compound & space group & system & method & remark & result \\
\hline
scandium oxide (Sc$_5$O$_6$) & C2/m & (131) surface & r²SCAN & on (131), nearest to Sc & barrier to splitting gaseous H2 in r2SCAN 0.021 eV \\
inverse spinel Mg2SnO4 & Imma & (211) surface & r²SCAN & - & surface energy 1.53 J/m2 \\
lanthanum palladium gallium germanide (La$_2$Pd$_4$GaGe$_3$) & P-4m2 & (112) surface & r²SCAN & on (112), with the saddle 0.51 eV below the gas & barrier to splitting gaseous H2S in r2SCAN 0.00 eV \\
VGaMgO4(1 1 0) slab & P4_122 & - & r2SCAN+U & - & surface energy 1.46 J/m2 \\